First-principles data

Crystal & Space group & System & Functional & Remark & Result \\
\hline
N_O defect in amorphous In2O3 & - & at an O site originally bonded to In at 2.09 Å, In at 2.10 Å, In at 2.17 Å & HISS & a learned potential made the glass; not checked against measurements, and a related check on crystals missed; a single hole may be bound too weakly; one site in one model & (+1/0) donor level below the conduction band 1.70 eV; (0/-1) acceptor level below the conduction band -0.19 eV; (+1/0) donor level above the valence band 1.15 eV; (0/-1) acceptor level above the valence band 3.05 eV \\
a-In–Ga–Zn–O with cation ratio In:Ga:Zn = 2:1:1 & - & O atom (bonded to 2 In and 1 Ga; 2.74 Å from the defect) at an O vacancy (charge 0; the missing O was bonded to 2 Ga and 1 Zn; nearest metals Zn at 1.5 Å, Ga at 1.6 Å, Ga at 2.3 Å, Ga at 2.5 Å and Ga at 3.4 Å) & HSE06 on r2SCAN geometries & such values missed their lab check; a learned potential made the glass & C_Q(¹⁷O) 3.79 MHz \\
the reaction Ir(cod)Cp(g) + 26 HCOOH(g) → Ir(s) + 39 CO(g) + 43/2 H2(g) + 13 H2O(g) & - & cod: 1,5-cyclooctadiene & ωB97M(2) with measured sublimation enthalpies & the same calculation in ωB97M-V missed its lab check & heat of reaction at 298 K (ΔH) 24.03 eV \\
LuNi4Sn & F-43m & r2SCAN structure & r2SCAN + SOC & - & mean Fermi velocity v_F 2.84 ×10⁵ m/s \\
SiBr3N(CH3)2(ads) → SiBr2N(CH3)2(ads) + Br(ads) on Si-terminated NbSi2(10-12) & - & - & RPBE//rev-vdW-DF2 & not checked against measurements & reaction energy for separately adsorbed reactants and products -1.45 eV \\
Ge(111), with one Cl on each top Ge atom & - & etch step (*Ge)2GeCl2 → the surface without it + GeCl2(g) (GeCl2 leaving; once the site has reacted with 1 HCl), 1.25 nm² cell & HSE06-D3(BJ)//r2SCAN+rVV10 & not checked against measurements; includes the strain of a crowded layer & reaction energy with the adsorbed products as the final state 0.91 eV \\
Ta(NMe2)5 adsorbed on amorphous SiO2 with 4.1 OH per nm² & - & coverage 0.69 per nm², intact & rev-vdW-DF2//r2SCAN+rVV10 & the same calculation in r2SCAN+rVV10 missed its lab check; one small patch, and a learned potential made the glass; the surface is metastable, as it has a lower form; at best metastable, as a reacted form is lower in r2SCAN+rVV10 & E_slab+ads − E_slab − E_ads,free -1.05 eV \\
gaseous ReH4 & - & name: rhenium tetrahydride & ωB97X-D3(BJ) & - & net Hirshfeld charge on the Re atom 0.33 e; Hirshfeld atomic charge of each H -0.08 e; Re Hirshfeld spin population 0.97; per-atom H Hirshfeld spin population 0.01 \\
diamond cubic Si & Fd-3m & interstitial F, with the pure elements as reservoirs & r2SCAN with HSE06 band edges & a lower state may be missing; not checked against measurements & midgap formation energy -1.82 eV; defect charge state q (E_F at midgap) 1 e \\
alpha-AlF3 & R-3c & tantalum at an interstitial site, in the growth that favours it most, with chemical potentials relative to the elements of 0 eV for Ta & r2SCAN with HSE06 band edges & a lower state may be missing; not checked against measurements & formation energy (charge +1, Fermi level at VBM) 1.38 eV; formation energy (charge 0, Fermi level at VBM) 9.62 eV; formation energy (charge -1, Fermi level at VBM) 18.89 eV; formation energy (charge -2, Fermi level at VBM) 28.17 eV \\
α-Al2O3 & R-3c & substitutional palladium on the aluminum site, net spin 2 μB at charge -1 and 1 μB at charge -2 & DD-r2SCAN & - & mass-weighted atomic displacement between the relaxed -1 and -2 charge states 2.79 amu^½ Å; largest shift in atomic position between the relaxed -1 and -2 charge states 0.23 angstrom \\
the aqueous cleavage of the Si-N bond of SiF3-NH2 (a cluster model of silicon nitride) by HF with H3O⁺ & - & 3 further explicit waters, etchant at 1 mol/L, its parts already together, associative path & PBE0-D3(BJ)/SMD//B3LYP-D4 & this method missed its lab check; ωB97M-V's Si-N barriers are far below those from measured etch rates & effective activation Gibbs energy at 25 °C (maximum rise above the lowest preceding minimum, reactants included) 75.6 kJ mol⁻¹; log10 of the reaction rate per bond in 1/s from the Eyring equation at 25 °C with the preassociated etchant complex at 1 M -0.5 \\
gas-phase reaction Si3H8 → SiH3SiSiH3 + H2 & - & - & transition-state theory on ωB97M-V//PBE0-D3(BJ) with Lindemann falloff & this method missed its lab check on main-group rates; the saddle lies below the separated products & log10(k/s⁻¹) at 300 °C and 100 Pa N2 -4.5 \\
the gas-phase ligand exchange In(CH3)3 + BCl3 → In(CH3)2Cl + BCl2CH3 & - & - & transition-state theory with Eckart tunneling on ωB97M-V//ωB97X-D3(BJ) & not checked against measurements & base-10 logarithm of the limiting high-pressure rate constant k_∞ in cm³ molecule⁻¹ s⁻¹ at 100 °C -18.1; base-10 logarithm of the limiting high-pressure rate constant k_∞ in cm³ molecule⁻¹ s⁻¹ at 200 °C -17.5; base-10 logarithm of the limiting high-pressure rate constant k_∞ in cm³ molecule⁻¹ s⁻¹ at 300 °C -17.0; base-10 logarithm of the limiting high-pressure rate constant k_∞ in cm³ molecule⁻¹ s⁻¹ at 400 °C -16.6 \\
ZrB2 & P6/mmm & AlB2-type structure, in shear on (0001) along [2-1-10], other stresses relaxed & r2SCAN meta-GGA & - & energy increase ΔE relative to the unsheared crystal at 1.4% shear strain 1.6 meV atom⁻¹; energy increase ΔE relative to the unsheared crystal at 3.5% shear strain 10.1 meV atom⁻¹; energy increase ΔE relative to the unsheared crystal at 7% shear strain 39.7 meV atom⁻¹; energy increase ΔE relative to the unsheared crystal at 10.5% shear strain 87.4 meV atom⁻¹; energy increase ΔE relative to the unsheared crystal at 14% shear strain 150.8 meV atom⁻¹; energy increase ΔE relative to the unsheared crystal at 17.5% shear strain 227.2 meV atom⁻¹ \\
1H-MoS2 monolayer, free-standing, with two side-by-side S vacancies in the upper S plane and one Sr atom & - & where it lands from above, in a periodic sheet of 79 atoms & r2SCAN+rVV10 & - & absolute HOMO level on the vacuum scale, atom side -4.62 eV; LUMO energy relative to the vacuum level on the atom's side -4.09 eV \\
zircon-type HfSiO4 & - & silicon vacancy, charge 0, spin 1, about C1 symmetry, nucleus: O with 2 Hf at 1.97 Å, 2.38 Å from the atom with the most spin & DD-PBE0 on HSE06 geometries & a lower, rearranged state exists; the state is in doubt & isotropic part of the ¹⁷O hyperfine tensor -9.00 MHz; uniaxial hyperfine constant b of the oxygen-17 nucleus (A∥ = a + 2b) -4.69 MHz; e²qQ/h for ¹⁷O -1.22 MHz; Voronoi spin population of the atom 0.056 electrons \\
a-In–Ga–Zn–O with cation ratio In:Ga:Zn = 4:2:3 & - & Zn atom (bonded to 4 O; 3.64 Å from the defect) at an O vacancy holding one H (charge -1; as H on metal; the missing O was bonded to 1 In, 1 Ga and 2 Zn; nearest metals In at 1.4 Å, In at 2.1 Å, In at 2.1 Å, Zn at 3.0 Å and Ga at 3.4 Å) & r2SCAN meta-GGA & not checked against measurements; a learned potential made the glass; metals trap two of the electrons, and in HSE06 such forms are almost never as stable as charge +1; without the cell's charged background, about 0.2 eV higher per unit of positive charge; with the core hole its sign may differ & initial-state ΔBE(Zn 1s) vs. the Zn mean in the defect-free film 0.14 eV; defect-induced initial-state shift in the Zn 1s binding energy of the same atom -0.13 eV \\
a-In–Ga–Zn–O with cation ratio In:Ga:Zn = 5:1:3 & - & Zn atom (bonded to 4 O; to 5 O without the defect; 2.24 Å from the defect) at an O vacancy (charge 0; the missing O was bonded to 2 In and 1 Zn; nearest metals In at 1.4 Å, In at 2.1 Å, Zn at 2.2 Å, In at 3.2 Å and Zn at 3.3 Å) & HSE06 on r2SCAN geometries & such values missed their lab check; a learned potential made the glass & zinc-67 quadrupolar coupling C_Q -26.4 MHz \\
aqueous [Ni(H2NSO3)(H2O)5]⁺ & - & octahedral, triplet, ligand bound by 1 amide N; ligand, in any protonation state: sulfamate & ωB97M-V/SMD//B3LYP-D4 with 12 explicit outer waters & - & intrinsic atomic orbital charge summed over the explicit outer waters 0.43 e \\
bond-cleaving attack of water, assisted by ethylenediamine (en), on the Si–N bond of the Si3N4 cluster model Si(NH2)3-NH2 in the aqueous phase & - & 3 further explicit waters, etchant at 1 mol/L, associative path & PBE0-D3(BJ)/SMD//B3LYP-D4 & this method missed its lab check & Gibbs free energy of the reactant complex relative to the separated reactants at 25 °C 5.1 kJ mol⁻¹; first transition-state free energy with respect to infinitely separated reactants (silicon–oxygen bond formation and hydrogen transfer, 25 °C) 51.0 kJ mol⁻¹; Gibbs energy change from the separated reactants to the first intermediate (adduct) at 25 °C 50.7 kJ mol⁻¹; ΔG‡(TS2, H transfer) measured from the separated reactants at 25 °C 47.3 kJ mol⁻¹; ΔG(separated reactants → adduct Int2) at 25 °C 7.0 kJ mol⁻¹; free energy at 25 °C of the third activated complex (cleavage of the Si-N bond) with the separated reactants taken as zero 13.0 kJ mol⁻¹ \\
low-density a-InGaZnO4 containing one V_O, ρ = 5.24 g cm⁻³ & - & mean over sites & DD-PBE0 + transition-state theory with r2SCAN prefactors & a learned potential made the glass; not checked against measurements; in r2SCAN it would probably ionise first at most sites; a larger cell would probably lower r2SCAN's barrier at most sites & order of magnitude (log10) of the per-second rate of the vacancy's lowest-barrier move at 100 °C, charge state 0 -7.5; order of magnitude (log10) of the per-second rate of the vacancy's lowest-barrier move at 250 °C, charge state 0 -1.4; order of magnitude (log10) of the per-second rate of the vacancy's lowest-barrier move at 400 °C, charge state 0 2.0 \\
As-for-Si substitution at the B20 CoSi(001)//O-terminated α-quartz SiO2(0001) coincidence interface & - & one solute atom per 1.54 nm², matched at 8:7 surface cells, rotated by 0°, SiO2 strained by 2.9% and 1.8% & r2SCAN meta-GGA & not checked against measurements; an idealized interface, with no sites tried inside the SiO2; the partner has distorted; the host has moments that may be an artifact; the interface was relaxed in a higher electronic state & minimum segregation energy over all sites, relative to a substitutional site in bulk CoSi (negative if bound) -1.44 eV \\
abstraction SiHCl3(g) + SiH3(g) → SiHCl2(g) + SiH3Cl(g) & - & - & ωB97X-D3(BJ) & - & distance between the Si and Cl atoms of the reacting bond in the first reactant 2.03 angstrom; Si–Cl Mayer bond order in the first reactant (reacting bond) 1.22; Hirshfeld charge of Si in the first reactant 0.35 e \\
amorphous In-Ga-O with In:Ga = 2:1 & - & In atom (bonded to 6 O; 3.93 Å from the defect) at interstitial H (charge +1; as a hydroxyl; nearest metals Ga at 2.5 Å, Ga at 2.6 Å, Ga at 2.6 Å, In at 2.8 Å and In at 2.9 Å) & LAK on r2SCAN geometries & such values missed their lab check, which had only other elements; a learned potential made the glass & quadrupole coupling constant C_Q of ¹¹⁵In -218 MHz \\
SrPtSn & Pnma & r2SCAN structure, axes b < a < c & r2SCAN + SOC + Boltzmann transport with a constant relaxation time & the same calculation in r2SCAN missed its lab check on Hall coefficients for a constant mean free path; the mean Hall coefficient's sign depends on the scattering that is assumed & ordinary Hall effect (OHE) coefficient in a weak a-axis magnetic field at 295 K (negative for electrons) 6.04 ×10⁻¹⁰ m³/C; ordinary R_H (B ∥ b, B → 0, 295 K) -3.45 ×10⁻¹⁰ m³/C; 295 K low-field ordinary Hall coefficient (B along c, electrons negative, holes positive) 3.90 ×10⁻¹⁰ m³/C; orientationally averaged weak-field ordinary Hall coefficient at 295 K 2.16 ×10⁻¹⁰ m³/C \\
bare InP(110) & - & Cl atom (in Cl3Hf; bonded to Hf; Cl-Hf 2.34 Å; one of 2 alike) of the adsorbed product of the step HfCl4 → HfCl3* + Cl*, coverage 0.68 per nm² & PBEsol ΔSCF on r2SCAN+rVV10 geometries & its lab check passed, but had no case like this; the product may have lower forms & Cl 2p3/2 core-electron binding energy (CEBE) from the adsorbate-free substrate's vacuum level on a scale anchored to one measured line 204.77 eV \\
single Al atom on free-standing ML 1H-MoS2 with a pair of nearest-neighbour vacant S columns & - & - & r2SCAN+rVV10 & not checked against measurements; leaving the opening costs more & out-of-plane migration barrier through the layer, starting at the deepest site 1.25 eV \\
Ta(CH2)(CH3)2Cl2(ads) on Al3Ta(110) with Al termination & - & - & rev-vdW-DF2 & - & shortest adsorbate-to-substrate Ta–Al bond distance 2.86 angstrom; shortest Ta(adsorbate)–Ta(surface) bond length 3.07 angstrom; shortest adsorbate-to-substrate C–Al bond distance 2.11 angstrom; shortest adsorbate-to-substrate Cl–Al bond distance 2.27 angstrom; length of the longest Ta-C bond within the adsorbed species 2.38 angstrom; length of the longest Ta-Cl bond within the adsorbed species 2.77 angstrom \\
pair of neutral Cl and Fe atoms in vacuum & - & lowest electronic state found, head-on collision, by centre-of-mass energy & scalar-relativistic MP2 & not checked against measurements & minimum internuclear distance at a collision energy of 3000 eV 0.3184 angstrom \\
the gas-phase dissociative ionization e⁻ + HfI3 → HfI2⁺ + I + 2 e⁻ & - & - & B2GP-PLYP-D3(BJ)//ωB97X-D3(BJ) & not checked against measurements; includes a large, rough spin-orbit shift & thermochemical threshold E_th(0 K) 10.92 eV \\
Hf & P63/mmc & Ru migration by the interstitial mechanism & optB86b-vdW on r2SCAN geometries & the same calculation in r2SCAN missed its lab check; a lower path may be missing & height of the highest saddle point above the substitutional configuration of the diffusing atom 1.80 eV \\